Simulation summary

At the transition-state theory with Eckart tunneling on PBE0-D3(BJ)//ωB97X-D3(BJ) level, the vapor-phase conversion of Ga(C2H5)3 and Si2H6 into GaH(C2H5)2 and CH3CH2SiH2SiH3 by exchange of ligands (remark: not checked against measurements) shows a log10 of the rate constant in cm³ molecule⁻¹ s⁻¹ (100 °C, high-pressure limit) of -28.5, a log10 of the rate constant in cm³ molecule⁻¹ s⁻¹ (200 °C, high-pressure limit) of -25.7, a log10 of the rate constant in cm³ molecule⁻¹ s⁻¹ (300 °C, high-pressure limit) of -23.8 and a log10 of the rate constant in cm³ molecule⁻¹ s⁻¹ (400 °C, high-pressure limit) of -22.5.
At the LAK on r²SCAN geometries level, an O atom (bonded to 2 In and 2 Zn; to 2 In and 1 Zn without the defect; 2.45 Å from the defect) at an O vacancy holding two H (charge 0; as one H on metal and a hydroxyl; the missing O was bonded to 3 In; nearest metals In at 2.0 Å, In at 2.1 Å, In at 2.3 Å, Zn at 3.0 Å and Zn at 3.2 Å) in am-InGaZnO4 (remark: such values missed their lab check; a learned potential made the glass; it may ionize in a larger cell; includes a lasting rearrangement of the glass) shows a quadrupole coupling C_Q of ¹⁷O of -2.40 MHz.
At the RPBE level, migration of O atoms along the symmetric Σ7 [-111] tilt grain boundary on the (321) plane in fcc Rh (remark: the same calculation in r2SCAN missed its lab check) shows a migration barrier of the interstitial O (along [-111]) of 0.40 eV and a migration barrier of the interstitial O (along [1-45]) of 0.79 eV.
According to a collision-limit estimate on ωB97M-V//PBE0-D3(BJ), the gas-phase reaction Ga(vinyl)Cl2 → GaCl2 + vinyl (remark: not checked against measurements) has a log10 of an upper bound on the high-pressure rate constant in s⁻¹ (200 °C) of -19.1, a log10 of an upper bound on the high-pressure rate constant in s⁻¹ (300 °C) of -12.5 and a log10 of an upper bound on the high-pressure rate constant in s⁻¹ (400 °C) of -7.8.
At the transition-state theory on rev-vdW-DF2//r²SCAN+rVV10 level, the reaction O-H* + HfCp(NMe2)3 → O-Hf(C5H5)(NMe2)2* + HNMe2 (HfCp(NMe2)3 = (cyclopentadienyl)tris(dimethylamido)hafnium) at a full inhibitor layer of 2,2,6,6-tetramethyl-3,5-heptanedione (enol) (bound by Hthd + OH* → C11H19O2* + H2O; 1.7 per nm²), less one molecule per cell, on a-HfO2 with an OH site density of 6.7 sites/nm² (lateral cell area 1.19 nm², under 10 Pa of gas) (remark: not checked against measurements; one patch of a glass that a learned potential made; with estimated vibrations) shows a Arrhenius activation energy of the reaction from the adsorbed state (250 °C) of 0.32 eV, a log10 of the rate constant of the reaction from the adsorbed state in s⁻¹ (250 °C) of 7.9, a log10 of the reverse rate constant in s⁻¹ (250 °C) of 10.6 and a log10 of the reaction probability per collision (250 °C) of -3.6.
At the HSE06-D3//r²SCAN+rVV10 level, HCl adsorbed on bare α-MoO3(010) (coverage 0.77 per nm², intact) (remark: not checked against measurements) shows an adsorption energy (negative if bound) of -0.19 eV.
At the r²SCAN on r²SCAN+rVV10 geometries level, the 180° ferroelectric domain wall parallel to (010) in the polar orthorhombic (Pca2_1) phase of Hf0.500Zr0.500O2 (tetragonal distortion pattern reversed across the wall, polar layers aligned, Pbca-like at the wall, single random configuration of 168 sites) (remark: not checked against measurements) shows a wall energy of -18 mJ/m² and a mean barrier for the wall to move one step, held flat (with oxygen staying in its cation tetrahedron) of 566 mJ/m².
At the rev-vdW-DF2//r²SCAN+rVV10 level, the reaction Hf(NH3)2* + 4 F* → Hf vacancy + HfF4(NH3)2(g) at a top Hf atom (originally bonded to 6 F) on amorphous HfF4 (a-HfF4) (1.39 nm² supercell) (remark: not checked against measurements; one site of one small amorphous model) shows a desorption energy of the etch product of 3.00 eV.
At the RPBE level, a single Mo adatom on the Cu_0.75Si_0.25 top layer of Cu(100) (remark: the same calculation in r2SCAN+rVV10 missed its lab check on metal adatoms; the adatom is metastable, as it's lower once it enters or rearranges the surface; functionals disagree on its spin; the added element's arrangement is assumed) shows an adsorption energy from the free atom (negative if bound) of -2.503 eV.
At the rev-vdW-DF2 level, cyclo[CH2CH2CHCHCH]* on Al/Ir-terminated IrAl(110) shows a net Bader charge on the adsorbate of -0.29 e, a work function change on adsorption (one adsorbate per 1.02 nm²) of -0.77 eV and a highest harmonic wavenumber of the adsorbate of 3070 cm-1.
According to r²SCAN+rVV10, the reaction Ge2H6(g) → GeH3* + GeH3* (dissociative adsorption; GeH3 goes to the Si atom and GeH3 to the Sn atom) at the two atoms of one dimer (bare Si and bare Sn) on otherwise H-covered Si(001)-2×1 (2.36 nm² cell) has a zero-point correction to the adsorption energy before reaction of 0.02 eV and a zero-point correction to the reaction energy (from the separated reactants to the product) of 0.02 eV.
According to r²SCAN+rVV10, the reaction O-H* + Mo(PhEt)2 → O-Mo(PhEt)(PhEt·H)* (Mo(PhEt)2 = bis(ethylbenzene)molybdenum) at a full inhibitor layer of trimethoxy(propyl)silane (bound by Si(nPr)(OMe)3 + H* → SiC5H13O2* + CH4O; 2.8 per nm²), less one molecule per cell, on amorphous SiO2 with 4.1 OH per nm² (1.45 nm² cell) (remark: an unconfirmed saddle; one patch of a glass that a learned potential made; the slab has a lower form) has a Bader charge of the reacting O atom at the transition state of -1.45 e, a Bader charge of the reacting H atom at the transition state of 0.48 e, a Bader charge of the reacting Mo atom at the transition state of 1.25 e and a Bader charge of the reacting C atom at the transition state of -0.15 e.
At the ωB97M-V//ωB97X-D3(BJ) level, the gas-phase dissociation HfF3(NMe2)⁺ → HfF3 + NMe2⁺ (remark: not checked against measurements; a structure keeps a stray imaginary mode; a ground state's spin is unsure; the ion is taken intact, though it has a lower isomer) shows a dissociation energy at 0 K of 4.42 eV.
According to HSE06, the point defect Co_B in cubic BAs (using elemental reference phases for the atomic chemical potentials) (remark: a hybrid suits this metal reservoir poorly; not checked against measurements) has a formation energy with Fermi level in mid gap of 1.53 eV, a most stable charge with Fermi level in mid gap of -1 e, a formation energy with Fermi level at valence band top (charge +1) of 1.87 eV, a formation energy with Fermi level at valence band top (charge 0) of 1.90 eV and a formation energy with Fermi level at valence band top (charge -1) of 2.44 eV.
At the HSE06-D3(BJ)//r²SCAN+rVV10 level, the reaction [C6H6N]* + Mo(C6H6)2 → [C6H6N]Mo(C6H6)* + C6H6 at a full inhibitor layer of aniline (bound by aniline + OH* → C6H6N* + H2O; 4.5 per nm²), less one molecule per cell, on amorphous Al2O3 with 7.2 OH per nm² (1.11 nm² cell) (remark: not checked against measurements; a structure isn't fully relaxed; one patch of a glass that a learned potential made; the slab has a lower form) shows a reaction energy (from the separated reactants to the separated products) of 1.12 eV.
At the ωB97M-V//ωB97X-D3(BJ) level, the gas-phase dissociation RuCl(OH) → Ru(OH) + Cl (remark: not checked against measurements) shows a bond dissociation energy at 0 K of 4.12 eV.